Crystal, Space group, Case, Functional, Unpaired-electron count n_unp at a net charge of +1, Unpaired-electron count n_unp at a net charge of 0, Unpaired-electron count n_unp at a net charge of -1
AgP2ScSe6, P-31c, P-site vacancy, r2SCAN+rVV10 with HSE06 band edges, 0.00, 1, 0.00